{"compound": "La2B2O4SeS", "space_group": "Cm", "method": "r²SCAN+D3(BJ)", "mean electronic relative permittivity": 3.646, "long-wavelength refractive index (mean over directions)": 1.909}
{"compound": "InAl2GaP4", "space_group": "Pmm2", "method": "r2SCAN", "mean electronic relative permittivity": 8.366, "long-wavelength refractive index (mean over directions)": 2.892}
{"compound": "Ca2PH", "space_group": "P-3m1", "method": "PBEsol", "remark": "doubtful", "mean electronic relative permittivity": 6.747, "long-wavelength refractive index (mean over directions)": 2.598}
{"compound": "NaZnSeH", "space_group": "R-3m", "method": "PBEsol+D3(BJ)", "mean electronic relative permittivity": 5.210, "long-wavelength refractive index (mean over directions)": 2.282, "birefringence (extraordinary less ordinary index)": -0.302}
{"compound": "wurtzite-derived Zn2PN3", "system": "-2% biaxial strain in the (010) plane", "method": "r²SCAN+D4", "mean electronic relative permittivity": 4.991, "long-wavelength refractive index (mean over directions)": 2.234}
{"compound": "Cs2KRbAu4Se4", "space_group": "Imm2", "system": "+2% uniaxial strain along [100]", "method": "r2SCAN", "mean electronic relative permittivity": 4.271, "long-wavelength refractive index (mean over directions)": 2.067}
{"compound": "magnesium orthogermanate", "space_group": "P-3m1", "method": "r²SCAN+D3(BJ)", "mean electronic relative permittivity": 2.977, "long-wavelength refractive index (mean over directions)": 1.725, "birefringence (extraordinary less ordinary index)": 0.063, "lab value": "Mg2GeO4 (spinel, Fd-3m): refractive index 1.768 (at 589 nm)"}
{"compound": "ordered Sr0.5Ca0.5WO4", "space_group": "I-4", "method": "LDA", "mean electronic relative permittivity": 3.720, "long-wavelength refractive index (mean over directions)": 1.929, "birefringence (extraordinary less ordinary index)": 0.013}
{"compound": "Ba2LuSbO6", "space_group": "Fm-3m", "method": "PBEsol", "mean electronic relative permittivity": 4.433, "long-wavelength refractive index (mean over directions)": 2.105, "birefringence (extraordinary less ordinary index)": 0.000, "lowest optical phonon at the zone centre (negative if imaginary) [cm⁻¹]": -32.77}
{"compound": "SrAs2Se2S2", "space_group": "P1", "method": "r2SCAN", "mean electronic relative permittivity": 6.677, "long-wavelength refractive index (mean over directions)": 2.584}
{"compound": "KNbO3", "space_group": "Amm2", "system": "-2.4% biaxial strain in the (001) plane", "method": "LDA", "mean electronic relative permittivity": 5.290, "long-wavelength refractive index (mean over directions)": 2.300, "lab value": "unstrained KNbO3 (Amm2): electronic permittivity 4.69, refractive index 2.3"}
{"compound": "barium hafnium sulfide", "space_group": "R-3c", "method": "PBEsol", "remark": "doubtful", "mean electronic relative permittivity": 9.473, "long-wavelength refractive index (mean over directions)": 3.078}
{"compound": "ordered In0.75Al0.25P0.75Sb0.25", "space_group": "R3m", "method": "r2SCAN", "remark": "doubtful", "mean electronic relative permittivity": 10.27, "mean lattice thermal conductivity at 300 K [W/(m K)]": 20.14, "lattice thermal conductivity across the c axis at 300 K [W/(m K)]": 18.95, "lattice thermal conductivity along the c axis at 300 K [W/(m K)]": 22.54, "mean lattice thermal conductivity at 300 K with a single isotope of each element [W/(m K)]": 20.36, "long-wavelength refractive index (mean over directions)": 3.205}
{"compound": "HfTi2SnC4", "space_group": "P3m1", "method": "PBEsol", "remark": "doubtful", "mean electronic relative permittivity": 18.36, "long-wavelength refractive index (mean over directions)": 4.285}
{"compound": "Li2Ba2ZrS5", "space_group": "C2/m", "system": "+1% biaxial strain in the (001) plane", "method": "PBEsol", "remark": "doubtful", "mean electronic relative permittivity": 6.226, "long-wavelength refractive index (mean over directions)": 2.495}
{"compound": "ordered Na0.5Li0.5CoO2", "space_group": "R-3m", "system": "1 + 1 superlattice", "method": "EV93", "mean electronic relative permittivity": 6.981, "long-wavelength refractive index (mean over directions)": 2.642}
{"compound": "BeZnCdTe3", "space_group": "Cc", "method": "r2SCAN", "mean electronic relative permittivity": 7.516, "long-wavelength refractive index (mean over directions)": 2.742}
{"compound": "RbGeSbBr6", "space_group": "P312", "system": "-1% uniaxial strain along [0001]", "method": "r²SCAN+D3(BJ)-ATM", "mean electronic relative permittivity": 3.825, "long-wavelength refractive index (mean over directions)": 1.956}
{"compound": "Cs2SnSe3", "space_group": "Cmcm", "method": "PBEsol", "remark": "doubtful", "mean electronic relative permittivity": 5.200, "long-wavelength refractive index (mean over directions)": 2.280}
{"compound": "ordered Cs0.25Li0.75Cl", "space_group": "Cmmm", "method": "r2SCAN", "mean electronic relative permittivity": 2.684, "long-wavelength refractive index (mean over directions)": 1.638}
{"compound": "La2HfO5", "space_group": "C2/c", "method": "r²SCAN+D3(BJ)-ATM", "mean electronic relative permittivity": 4.311, "long-wavelength refractive index (mean over directions)": 2.076}
{"compound": "ordered AlP0.2As0.2Sb0.6", "space_group": "Imm2", "method": "PBEsol", "remark": "doubtful", "mean electronic relative permittivity": 10.98, "long-wavelength refractive index (mean over directions)": 3.314}
{"compound": "ordered Sr0.5Ca0.5Cl2", "space_group": "P4/nmm", "system": "2 + 2 superlattice", "method": "PBEsol", "mean electronic relative permittivity": 3.118, "long-wavelength refractive index (mean over directions)": 1.766, "birefringence (extraordinary less ordinary index)": 0.002}
{"compound": "Fr2Na3Cl5", "space_group": "C2/m", "method": "PBEsol", "mean electronic relative permittivity": 2.647, "long-wavelength refractive index (mean over directions)": 1.627}